Computed values

r²SCAN run on amorphous In-Zn-O with In:Zn = 1:2, O atom (bonded to 2 In and 2 Zn; 3.00 Å from the defect) at interstitial H (charge -1; as H on metal; nearest metals Zn at 1.7 Å, Zn at 1.8 Å, In at 2.9 Å, Zn at 3.0 Å and Zn at 3.2 Å) (remark: such values missed their lab check; a learned potential made the glass; usually not the lowest form at this charge) finished: ¹⁷O quadrupolar coupling constant C_Q = 2.26 MHz, quadrupole asymmetry parameter η = 0.88
GGA-PBEsol run on bare W(110), band of the C-C stretch of CH3 bonded to C (mixed with the wag of CH2 bonded to C and Ru; rock of CH2 bonded to C and Ru; the higher in wavenumber of 2 such; one mode per cell) at the reacting site after the step Ru(dmbd)(CO)3 → Ru(dmbd)(CO)2* + CO* (dmbd = 2,3-dimethylbutadiene), 1.1 nm² cell (remark: the product may have lower forms) finished: bond length averaged over the stretching bonds = 1.494 Å
r²SCAN+rVV10 run on bare Ir(111) following oxygen adsorption, 15.7 × 10¹⁴ cm⁻² O added, reaction 1/2 O2(g) → O(surface), 0.76 nm² cell (remark: this method missed its lab check; a rebuilt layer, which a real surface needn't reach) finished: mean energy change of the reaction on going from zero to this coverage = -1.28 eV, coverage-averaged reaction energy, 11.8 nm⁻² → this coverage = -0.55 eV
GGA-PBEsol run on (OH + H)/Ge(100)-(2×1) with one pair on every dimer and all pairs oriented alike along the row, band of the Ge-O stretch of OH bonded to Ge (3 modes per cell) at the reacting site after the step O-H* + SiMe3(NMe2) → O-SiMe3* + HNMe2, 1.3 nm² cell (remark: the product may have lower forms) finished: bond length averaged over the stretching bonds = 1.816 Å
ωB97M-V//r²SCAN+rVV10 run on six-coordinate site of α-AlF3(01-12), ligand transfer F* + B(CH3)3 → CH3* + BF(CH3)2, which hands CH3 to a top Al atom (originally bonded to 6 F), 1.92 nm² cell (remark: not checked against measurements) finished: energy of the most strongly bound state found relative to the separated reactants = -1.00 eV, reaction energy from the most stable bound state found to the separated products = 1.46 eV
B3LYP-D4/C-PCM run on aqueous cleavage of the Si-P bond of SiH2(OH)-PH2 (a cluster model of phosphorus-doped silicon) by acid hydrolysis with H3O⁺, 3 further explicit waters, etchant at 1 mol/L, direct path with no adduct (remark: this method missed its lab check; probably too high, as the hydronium must stay beside the bond) finished: Gibbs energy change at 25 °C on going from the structure at the foot of the ωB97M-V barrier to the one at its top = 62.0 kJ mol⁻¹
harmonic transition-state theory on rev-vdW-DF2 run on reaction Ru(cymene)(chd)* + O* → Ru(cyclo[CH2CHCHCHCHCH])(cymene)* + OH* on Ru(10-11), chd: 1,3-cyclohexadiene, cymene: p-cymene (remark: this method missed its lab check on barriers; an adsorbate's ring lies on the surface, and has nearly left its metal) finished: log10 of the reverse reaction rate per site in s⁻¹ at unit coverages and 300 °C = -28.1
transition-state theory on r²SCAN+rVV10 with PBEsol's prefactor run on a single Au adatom at a B step (with a triangular microfacet) of Pd(111) (remark: this method missed its lab check on barriers; the slab's magnetism may be an artefact; only a scale, as the barrier is under 3 kT) finished: terrace site-to-site jump frequency per path at 250 °C = 9e+10 s⁻¹, terrace site-to-site jump frequency per path at 400 °C = 1.6e+11 s⁻¹
r²SCAN+rVV10 run on EtOH adsorbed on chlorinated α-Al2O3(0001), with 5.1 terminal Cl and 5.1 bridging OH per nm², coverage 0.73 per nm², intact finished: surface preparation energy (distortion to the adsorption geometry) = 0.94 eV, E_def(adsorbate) = 0.13 eV, interaction energy between the deformed adsorbate and the deformed surface = -2.20 eV, nonlocal vdW term of the adsorption energy = -0.32 eV
r²SCAN run on α-GaN, complex formed by an Al substitutional on Ga and a N interstitial (Al_Ga–N_i), charge +2, C1 symmetry, local vibrational mode: the 7th highest of 8, in a phonon gap (remark: its lab check passed, but had no case like this) finished: harmonic wavenumber shift Δν for ¹⁵N-for-¹⁴N substitution at the defect's nitrogen atom = -0.6 cm^-1
HSE06 on r²SCAN geometries run on amorphous InGaZnO4 generated with a cooling rate of 270 K/ps, In atom (neighbours O at 2.14, 2.16, 2.25 and 2.27 Å; nearest metal Ga at 3.06 Å; 2.02 Å from the defect) with the most spin in its sphere at an O vacancy with one H 3.7 Å away (charge 0; as H on metal; the missing O was bonded to 2 In and 1 Ga; the metals nearest to the vacant site are In at 2.0 Å, Zn at 2.2 Å, Zn at 2.6 Å, Zn at 2.7 Å and Ga at 2.9 Å) (remark: a learned potential made the glass; it may ionize in a larger cell) finished: s-orbital spin population in the atom's PAW sphere = 0.218 electrons, on-site p spin magnetisation within the PAW radius = 0.065 electrons, d component of the site-projected spin magnetisation (PAW sphere) = 0.004 electrons
optB86b-vdW on r²SCAN geometries run on RhAl in Pm-3m, cubic, Ge substitutional on Rh (Ge_Rh) (remark: not checked against measurements) finished: heat of solution of germanium (references: bulk Ge and bulk Rh) = 3.60 eV